r2SCAN ΔSCF on r2SCAN+rVV10 geometries run on bare NiAl(110) surface, C atom (bonded to 3 H and C; 3.7 Å above the adsorbate-free surface's top heavy atom) of intact adsorbed iPrOH, areal coverage of 1.08 per square nanometer (remark: not checked against measurements; the hole is probably overscreened in this small cell) finished: core-level C 1s binding-energy shift (relative to C bonded to 3 H and C in gaseous iPrOH, a mean over 2 such atoms, after adding the adsorbate-free surface's work function) = -0.35 eV, final-state (screening) part of the C 1s shift (relative to C bonded to 3 H and C in gaseous iPrOH, a mean over 2 such atoms, after adding the adsorbate-free surface's work function) = -1.67 eV
PBEsol ΔSCF on r2SCAN+rVV10 geometries run on bare monoclinic HfO2(-111), surface O atom (bonded to 2 Hf, and to Si of the adsorbate; 0.1 Å above the adsorbate-free surface's top heavy atom) beside reacted SiMe3F (split into C3H9Si (on O) and F (on Hf)), coverage 0.76 per nm² (remark: its lab check passed, but had no case like this; other products may be lower) finished: EB(O 1s) (adsorbate-free surface E_vac = 0, calibrated to one experimental line) = 536.39 eV, EB(O 1s) − EB(substrate O 1s) = 0.74 eV
rev-vdW-DF2 run on adsorbed CH2NCH2 on Pt(111) finished: closest C(ads)–Pt(surf) contact = 2.12 Å, closest N(ads)–Pt(surf) contact = 2.10 Å, adsorbate C–H bond length = 1.10 Å, adsorbate C–N bond length = 1.40 Å
a collision-limit estimate on CCSD(T)//PBE0-D3(BJ) run on the gas-phase reaction Cu(acac) → Cu + acac, acac: acetylacetonato (remark: not checked against measurements; the program warned about an electronic state) finished: log10 of the upper-bound first-order rate constant (s⁻¹) in the high-pressure limit at 200 °C = -21.4, log10 of the upper-bound first-order rate constant (s⁻¹) in the high-pressure limit at 300 °C = -14.6, log10 of the upper-bound first-order rate constant (s⁻¹) in the high-pressure limit at 400 °C = -9.8
DFT-HSE06 run on interstitial O near the interface of SiO2 on Si0.75Ge0.25(110) strained to Si, 0.6 Å into the Si0.75Ge0.25 from interface 1, bonded to 2 Si at charge 0 (remark: one site in one model; shallow levels aren't counted) finished: thermodynamically stable charge state for all Fermi levels in the Si0.75Ge0.25 gap = 0.00 e
DD-r2SCAN run on zinc telluride (F-43m, cubic), Zn vacancy defect (Vac_{Zn}), lowest-energy configuration for each charge state (remark: not checked against measurements) finished: charge-state -1 relaxation volume, Fermi level pinned to the valence band edge = -15.9 Å3, relaxation volume of the defect with charge -1, electron chemical potential at the CBM = -32.8 Å3, sensitivity of the defect formation energy to biaxial tensile strain in the (001) plane, charge state -1, electron chemical potential at the VBM = 46 meV/%, strain derivative of the defect formation energy for uniaxial stress along [110] (tensile strain positive), charge state -1, EF at the VBM, minimum over defect orientations = 5 meV/%, max ∂E_form/∂ε for [110] uniaxial stress, tension positive, maximum taken over orientations, charge state q = -1, εF = VBM = 40 meV/%
DFT-HSE06 run on zinc-blende aluminium arsenide, O-on-As substitution (O_{As}), net magnetization 0 μB (q = +1), 1 μB (q = 0) (remark: such values missed their lab check) finished: energy released on relaxing charge state +1 from the equilibrium geometry of charge state 0 to its own = 0.54 eV, S (q = +1, from the q = 0 geometry) = 24, effective vibrational energy ħΩ of the charge +1 state along the +1/0 configuration coordinate = 22 meV, energy released on relaxing charge state 0 from the equilibrium geometry of charge state +1 to its own = 0.37 eV, S (q = 0, from the q = +1 geometry) = 15, effective vibrational energy ħΩ of the charge 0 state along the +1/0 configuration coordinate = 23 meV
DFT-r2SCAN run on amorphous 3:2:1 indium-gallium-zinc oxide, O atom (bonded to 3 In and 1 Zn; 3.35 Å from the defect) at an O vacancy (charge 0; the missing O was bonded to 1 In, 1 Ga and 2 Zn; nearest metals Ga at 1.7 Å, Zn at 2.0 Å, In at 2.4 Å, Zn at 2.5 Å and Ga at 3.2 Å) (remark: such values missed their lab check; a learned potential made the glass) finished: C_Q (e²qQ/h) of ¹⁷O = -2.34 MHz, quadrupolar asymmetry = 0.80
transition-state theory with Eckart tunneling on CCSD(T)//ωB97X-D3(BJ) run on reaction of TaCl4I with HI to form TaCl3I2 and HCl in the gas phase (remark: the same calculation in ωB97M-V missed its lab check on rates; its basis overbinds saddles with such heavy atoms, so the barrier is probably too low) finished: log₁₀[k∞(100 °C)/(cm³ molec⁻¹ s⁻¹)] = -17.2, log₁₀[k∞(200 °C)/(cm³ molec⁻¹ s⁻¹)] = -16.5, log₁₀[k∞(300 °C)/(cm³ molec⁻¹ s⁻¹)] = -15.9, log₁₀[k∞(400 °C)/(cm³ molec⁻¹ s⁻¹)] = -15.5
DFT-HSE06 run on polar orthorhombic (Pca21) HfO2 with Sc on 12.5% of the cation sites and Mo on 6.25% of the cation sites, stress-free, one quasi-random Hf26Sc4Mo2O64 cell (remark: not checked against measurements) finished: calculated band gap (counting any defect levels) = 3.2 eV
binary-encounter-Bethe (BEB) theory on G0W0 levels//ωB97X-D3(BJ) run on gaseous W(PF3)4, name: tetrakis(trifluorophosphine)tungsten (remark: not checked against measurements) finished: electron collisional ionisation rate coefficient in a Maxwellian plasma with kT_e = 2 eV = 7.5e-16 m³/s, electron collisional ionisation rate coefficient in a Maxwellian plasma with kT_e = 3 eV = 5e-15 m³/s, electron collisional ionisation rate coefficient in a Maxwellian plasma with kT_e = 5 eV = 3e-14 m³/s, electron collisional ionisation rate coefficient in a Maxwellian plasma with kT_e = 10 eV = 1.6e-13 m³/s
rev-vdW-DF2 with HSE06 band edges run on MgZnSe2 (P-4m2), B on Mg's site, an ordered alloy, with the pure elements as reservoirs (remark: not checked against measurements) finished: formation energy (EF = Eg/2) = 3.18 eV, preferred defect charge q with the electron chemical potential at mid-gap = 1 e
r2SCAN+rVV10 run on a shorted capacitor of polar (Pca21) Hf0.5Zr0.5O2 (001) between Ti-ended TiN(111) electrodes, 8 cation planes thick, ordered alloy, rock-salt TiN strained to fit the film, single domain, polarization counted from cubic fluorite, with Si in place of all the outermost cations at its top interface, polarized toward the top interface, planes counted from the interface that the polarization points away from (remark: not checked against measurements; an interface reacted) finished: out-of-plane polar cation–anion displacement δz in cation plane 2 = 0.25 Å, out-of-plane polar cation–anion displacement δz in cation plane 3 = 0.26 Å, out-of-plane polar cation–anion displacement δz in cation plane 4 = 0.26 Å, out-of-plane polar cation–anion displacement δz in cation plane 5 = 0.26 Å, out-of-plane polar cation–anion displacement δz in cation plane 6 = 0.25 Å, out-of-plane polar cation–anion displacement δz in cation plane 7 = 0.27 Å
transition-state theory on PBEsol with r2SCAN+rVV10's prefactor run on Bi/W(110), single adatom at a close-packed step (remark: the same calculation in r2SCAN+rVV10 missed its lab check on barriers) finished: intralayer hop rate per path on the terrace, 25 °C = 190 s⁻¹, intralayer hop rate per path on the terrace, 100 °C = 18000 s⁻¹, intralayer hop rate per path on the terrace, 250 °C = 3.4e+06 s⁻¹, intralayer hop rate per path on the terrace, 400 °C = 6.1e+07 s⁻¹
DFT-r2SCAN run on zinc-blende ZnS (F-43m), Au on Zn's site, charge -1, atom: S with 3 Zn at 2.28 Å and 1 Au at 2.48 Å, 2.5 Å from the defect finished: QTAIM atomic charge of S in the ground state = -0.85 e, S Bader charge variation ΔQ with respect to the perfect lattice = 0.09 e
r2SCAN+rVV10 run on Zn_4 cluster on Mo(110) with a 1/2 ML (2×1) O overlayer in threefold hollows (remark: this method missed its lab check; reactions weren't searched for, so a lower one may exist) finished: energy of a surface-bond-breaking form relative to the ground-state intact form = -0.60 eV